* fluorite-type CoSi₂(111)/C (8.2 nm⁻²)/CoSi₂(111) junction with both leads Si-terminated, listed from the bottom up, close-packed rows parallel, the two leads aligned: DFT (r2SCAN) (remark: an idealized interface) net Bader charge of the C normalized to interface area -8.5 e/nm²